DFT results

Crystal; Case; Functional; Remark; Reaction energy (each species adsorbed separately) [eV]
NH3* decomposition to NH2* + H* over Ru(0001) in the presence of coadsorbed ethylcyclopentadienyl (EtCp) at 1.9 nm⁻²; 1.59 nm² cell; rev-vdW-DF2; not checked against measurements; -0.33